Compound	Symmetry	Method	Result	experiment
CuMnF5	C2/c	r2SCAN+U+rVV10	density 4.08 g/cm³; energy above competing phases 72 meV/atom	-
Mn3Br5	P21/m	r2SCAN+U	density 4.06 g/cm³; energy above competing phases 84 meV/atom	-
perovskite Mn2FeSbO6	-	r2SCAN+U	density 5.88 g/cm³; energy above competing phases 40 meV/atom	Mn2FeSbO6 (ilmenite type, R-3): density = 5.63 g/cm³
LaRuNH2	P4/mmm	r2SCAN	density 7.65 g/cm³; cohesive energy 4.63 eV/atom; states at Fermi level 0.383 per eV per atom	-
KTaSe3	Cmc21	r2SCAN	density 5.33 g/cm³; states at Fermi level 0.052 per eV per atom	-
MgCu4As2	R-3m	r2SCAN	density 6.87 g/cm³; energy above competing phases 67 meV/atom; cohesive energy 3.42 eV/atom; states at Fermi level 0.21 per eV per atom	-
perovskite LaInO3	-	r2SCAN	density 7.12 g/cm³; energy above competing phases -31 meV/atom; cohesive energy 5.77 eV/atom	-
CaFeF5	C2/c	r2SCAN+U+rVV10	density 3.16 g/cm³; energy above competing phases 28 meV/atom	CaFeF5 (P21/c): density = 3.22 g/cm³